Experiment gives unstrained PbO (tetragonal, P4/nmm) a band gap of 1.9 eV (indirect). alpha-PbO (No. 129) (+1.5% biaxial strain in the (001) plane) was studied in rev-vdW-DF2, where its computed band gap equals 1.38 eV.
ordered SnZr₀.₅Ti₀.₅O₃ (No. 99) was studied in revTPSS (remark: doubtful), where its electron effective mass m* equals 0.91 m_e.